First-principles data

Compound  Space group  System  Method  net magnetic moment μ [Bohr magnetons per atom]
Cu2FeSnSe4  I-42m  +0.5% biaxial strain in the (001) plane  HSE03  0.0